Calculated properties

According to HSE03, CaCu4In [F-43m, cubic] has a lowest zone-centre optic mode frequency (negative when imaginary) of 99.76 1/cm.